Simulation summary

the aqueous half-reaction [Cu(C6H5O3)(H2O)4]⁺ + e⁻ ⇌ [Cu(C6H5O3)(H2O)2] + 2 H2O, ligand, in any protonation state: maltolate by r2SCAN-D4/SMD//B3LYP-D4 with 12 explicit outer waters (remark: the method's mean absolute error on like measurements is 0.30 V) => standard potential E° vs. SHE -0.15 V